crystal & space group & method & remark & effective mass of electrons [m0] \\
\hline
KNaTeBr$_6$ & No. 149 & MGGAC & doubtful & 1.77 \\
LiBC$_4$As$_4$ & No. 215 & DFT-HSE06 & - & 6.31 \\
Hg$_2$AlGa$_3$Se$_4$ & No. 8 & mTASK & - & 0.43 \\
Sr$_3$CaS$_3$O & No. 38 & DFT-PBEsol & - & 0.52 \\
Mg2SiGeO6 & R3 & mBJ & - & 0.50 \\
SrAlAuS3 & Cmcm & DFT-r2SCAN & doubtful & 0.48 \\
Pb$_2$Zn$_3$CdO$_6$ & No. 5 & AM05 & - & 0.93 \\
Sc$_2$InAlN$_4$ & No. 10 & DFT-r2SCAN & - & 0.53 \\